Hf₅N₂ (C2/c), (100) facet, top layer Hf, then N by r2SCAN => work function Φ 3.11 eV
Sr14Al8Ge3 (R-3), (10-11) surface, ending in SrAl (out of Sr3Al2) over Al by r2SCAN => work function Φ 2.66 eV
Ba₂TmCu₃O₆ (P4/mmm), (102) facet, top layer O, then Cu (out of CuO), O and Ba, from the bulk band edges by r2SCAN (remark: 4f levels left out) => conduction band minimum below the vacuum level 3.83 eV
tungsten digermanide (Pnma), neutral Ge-site vacancy (V_Ge), site 4c at 0.13 0.25 0.46, Ge-rich by r2SCAN => unrelaxed defect formation energy 2.88 eV